Calculated properties

crystal; case; theory; remark; log10 of the per-bond transition state theory rate in s⁻¹ at 80 °C with 1 M preformed etchant complex
reaction of HCl with GaCl₂(H₂O)–NH₂ (model compound for GaN) that cleaves the Ga–N linkage in aqueous solution; reactants plus 3 explicit H2O, preformed etchant complex conc. 1 M, incoming group attaches to the metal first; PBE0-D3(BJ)/SMD//B3LYP-D4; "this method missed its lab check; the change with temperature is unreliable; the metal has fewer neighbors than in many solids, so may react far more easily than its film; the metal may hold too few waters; ωB97M-V's barriers on metals are below measured ones"; 6.2